Simulation summary

SrMnGe (space group P4/nmm), (100) surface plane, 9.9 Å film / EV93 / magnetic moment 0.82 μB/atom
MnAl$_{3}$ (space group P4$_{2}$/mnm), (100) surface plane, 15.5 Å film / DFT-PBEsol / magnetic moment 0.23 μB/atom
CrCo3, (0001) film, about 8 Å thick / PBEsol+SOC (remark: doubtful) / magnetic moment 0.32 μB/atom
NbMnCoGa (space group F$\bar{4}$3m), (110) surface plane, 4.2 Å film / DFT-r2SCAN / magnetic moment 0.96 μB/atom
CeNi$_{2}$Ge$_{2}$ (space group I4/mmm), (100) surface plane, 6.1 Å film / DFT-PBEsol / magnetic moment 0.10 μB/atom
RuCoCu2 (space group P4/mmm), (110) surface, 5.3 Å film / DFT-PBEsol / magnetic moment 0.50 μB/atom
Na2CrF4 (space group P21/c) / HSEsol / magnetic moment 0.57 μB/atom
RhCo (space group P-3m1), (10-10) surface, 9.0 Å film / DFT-r2SCAN / magnetic moment 1.18 μB/atom
CoNi$_{5}$ (space group Cmmm), (100) surface plane, 10.4 Å film / r2SCAN+rVV10 / magnetic moment 0.92 μB/atom
BaYb$_{2}$NiO$_{5}$, film, in (100) orientation,, about 7 Å thick, with Pt for the outermost Ni / DFT-HSE06 (remark: 4f moments left out) / magnetic moment 0.11 μB/atom
PuRu (space group Pm$\bar{3}$m), (110) surface plane, 11.7 Å film / WC (remark: doubtful) / magnetic moment 2.17 μB/atom
Co$_{3}$GaAl$_{2}$In (space group C2/m) / DFT-PBEsol / magnetic moment 0.12 μB/atom
Pt$_{5}$Ni$_{4}$ (space group C2/m), (001) surface plane, 7.6 Å film / mBEEF / magnetic moment 0.59 μB/atom
Np2Pt2In (space group P4/mbm) / DFT (LDA) / magnetic moment 1.40 μB/atom
Mn$_{3}$Al$_{2}$B$_{2}$ (space group Cmmm), (100) surface plane, 7.1 Å film / mTASK / magnetic moment 1.33 μB/atom
Fe$_{5}$Co (space group P2/m) / DFT-HSE06 / magnetic moment 2.73 μB/atom
RuAl$_{8}$, film, in (100) orientation,, about 13 Å thick ({110} on the underlying cubic axes), with Co for the outermost Al / N12 / magnetic moment 0.09 μB/atom
CuCrO$_{4}$ (space group Cmcm) / WC / magnetic moment 0.16 μB/atom
U$_{2}$O$_{2}$Te (space group I4/mmm), (101) surface plane, 3.7 Å film / vdW-DF2 / magnetic moment 1.19 μB/atom
Fe$_{3}$Ga, film, in (10$\bar{1}$0) orientation,, about 13 Å thick / BEEF-vdW / magnetic moment 1.63 μB/atom
Co$_{2}$Cu$_{2}$Al (space group I4/mmm), (001) surface plane, 14.2 Å film / DFT-HSE06 / magnetic moment 0.62 μB/atom
Zr$_{2}$TaTiO$_{8}$ (space group C222) / DFT-r2SCAN / magnetic moment 0.08 μB/atom
SrFeO6I (space group P312), (11-20) surface, 7.8 Å film / DFT-r2SCAN (remark: not the ground state; doubtful: two programs disagree under PBEsol) / magnetic moment 0.41 μB/atom
MnFe2PdNi2 (space group P4mm), (110) surface, 5.5 Å film / DFT-HSE06 / magnetic moment 2.06 μB/atom